1. ZrO₂–TiO₂ glass (57 mol% ZrO₂, 43 mol% TiO₂): r2SCAN+rVV10 (remark: a learned potential made the glass) mass density ρ_m 4.955 g/cc, Young's modulus 129.377 GPa, average number of nearest neighbors per cation 6.260, average bond length d_avg 2.062 Å, formation energy per atom (E_form) -3.511 eV atom⁻¹
2. amorphous Y2O3, C on O's site, mean over sites: r2SCAN meta-GGA (remark: the same calculation in HSE06 failed its lab check; a learned potential made the glass) (0/-2) charge transition level above the VBM 2.75 eV, (+1/-2) charge transition level above the VBM 2.72 eV
3. SiO₂–K₂O–Na₂O glass (70.1 mol% SiO₂, 19.5 mol% K₂O, 10.4 mol% Na₂O): r2SCAN+rVV10 (remark: a learned potential made the glass; the cells have voids; this method failed its lab check; its conductivities tend to be low) thermal conductivity (Allen-Feldman, 100 K) 0.362 W/(m K), thermal conductivity (Allen-Feldman, 150 K) 0.458 W/(m K), thermal conductivity (Allen-Feldman, 200 K) 0.520 W/(m K), thermal conductivity (Allen-Feldman, 250 K) 0.564 W/(m K), thermal conductivity (Allen-Feldman, 400 K) 0.643 W/(m K), thermal conductivity (Allen-Feldman, 500 K) 0.673 W/(m K)
4. Zr₅₈Pd₈N₃₄ glass (at.%): r2SCAN meta-GGA (remark: a learned potential made the glass; some cells are partly ordered) dens. 6.85 g/cc